Computed values

r²SCAN predicts that Ga at the Σ5 symmetric tilt grain boundary on the (310) plane with [001] tilt axis in fcc Ag (Γ = 1/1.07 atoms/nm²) (remark: not checked against measurements) has an energy change on moving the solute from a substitutional site in bulk Ag to its most stable site on either fracture surface of -0.27 eV.